Simulation summary

crystal, space group, method, result
Zr2TaPd, #123, DFT (r2SCAN), ε_2 at 3 eV excluding the intraband (Drude) term 11; ε_2 at 5 eV excluding the intraband (Drude) term 9.3
MnPd8Sb2, #44, DFT (r2SCAN), maximum integrated spin magnetization within an atomic sphere 4.29 μ_B
Sr(OH)I, #62, r2SCAN shifted to the HSE06 gap, a-axis refractive index at 589 nm 1.92; index of refraction for b-polarized light (589 nm) 1.94; refractive index along the c axis at 589 nm 1.89
MnIr5, #65, DFT (r2SCAN), magnetic moment per atom 0.4 μ_B/atom